Formula	Symmetry	Case	Functional	Conduction band minimum below the vacuum level [eV]
sarcopside-type Ni3(PO4)2	P21/c	(001) surface, ending in Ni over O, from the bulk band edges	r2SCAN+U	2.51